When ordered Sn0.25Si0.25Ge0.5 (Pm, no. 6) (+1.5% biaxial strain in the (100) plane) is calculated with r2SCAN meta-GGA, the unit-cell parameter a is 7.094 angstrom, the b lattice parameter is 4.184 angstrom, the cell length c is 10.26 angstrom, the crystal density is 4.777 g cm⁻³, the average nearest-neighbor distance ⟨d_NN⟩ is 2.475 angstrom and the shortest Sn–neighbor distance in the first coordination shell is 2.583 angstrom.
We ran DFT (PBEsol) on B2NP (Cm, no. 8) (-1.5% biaxial strain in the (001) plane) and found that its unit-cell parameter a is 10.56 angstrom, its b lattice parameter is 2.831 angstrom, its cell length c is 6.996 angstrom, its crystal density is 3.299 g cm⁻³, its average nearest-neighbor distance ⟨d_NN⟩ is 1.676 angstrom and its shortest B–neighbor distance in the first coordination shell is 1.539 angstrom.
We ran DFT (PBE) on ordered MnHg0.5Cd0.5 (Fm-3m, no. 225) and found that its unit-cell parameter a is 6.586 angstrom, its crystal density is 9.830 g cm⁻³ and its average nearest-neighbor distance ⟨d_NN⟩ is 2.852 angstrom.
When ordered SnS0.2Te0.8 (I4/mmm, no. 139) (+1.5% uniaxial strain along [001]) is calculated with DFT (PBE), the unit-cell parameter a is 4.462 angstrom, the cell length c is 31.97 angstrom, the crystal density is 5.928 g cm⁻³, the average nearest-neighbor distance ⟨d_NN⟩ is 3.080 angstrom, the shortest Te–neighbor distance in the first coordination shell is 3.158 angstrom and the maximum distance from Te to its first-shell neighbors is 3.444 angstrom.
We ran PBE+D3(BJ) on NbSnS4 (C2/m) (+2.4% biaxial strain in the (100) plane) and found that its unit-cell parameter a is 12.73 angstrom, its b lattice parameter is 3.597 angstrom, its cell length c is 6.600 angstrom, its crystal density is 4.363 g cm⁻³, its average nearest-neighbor distance ⟨d_NN⟩ is 2.501 angstrom and its shortest S–neighbor distance in the first coordination shell is 2.464 angstrom.
When RuCoSi4 (P4/mmm) is calculated with DFT (PBE), the unit-cell parameter a is 3.739 angstrom, the cell length c is 5.967 angstrom, the crystal density is 5.420 g cm⁻³, the average nearest-neighbor distance ⟨d_NN⟩ is 2.336 angstrom, the shortest Ru–neighbor distance in the first coordination shell is 2.481 angstrom and the maximum distance from Ru to its first-shell neighbors is 2.481 angstrom.
When ordered Sn0.5Ge2Si0.5N4 (C2/m, no. 12) (+1.2% biaxial strain in the (010) plane) is calculated with DFT (PBE), the unit-cell parameter a is 10.36 angstrom, the b lattice parameter is 5.870 angstrom, the cell length c is 6.024 angstrom, the crystal density is 6.077 g cm⁻³, the average nearest-neighbor distance ⟨d_NN⟩ is 1.960 angstrom and the shortest Sn–neighbor distance in the first coordination shell is 2.118 angstrom.
When La2FeScO6 (P4/mmm) (at 10 GPa) is calculated with DFT (PBEsol), the unit-cell parameter a is 3.875 angstrom, the cell length c is 7.627 angstrom, the crystal density is 6.883 g cm⁻³, the average nearest-neighbor distance ⟨d_NN⟩ is 2.048 angstrom, the shortest Fe–neighbor distance in the first coordination shell is 1.818 angstrom and the maximum distance from Fe to its first-shell neighbors is 1.937 angstrom.